Simulation summary

Calculations on a P atom (bonded to 3 O and C) of intact adsorbed BuPO3H2 on amorphous SiO2 with 4.1 F atoms/nm² (coverage 0.69 per nm²) with PBEsol ΔSCF on r2SCAN+rVV10 geometries (remark: not checked against measurements; one small patch, and a learned potential made the glass; the surface is metastable, as it has a lower form) yield a core-level P 2p3/2 binding-energy shift (relative to P bonded to 3 O and C in gaseous BuPO3H2) of 1.53 eV.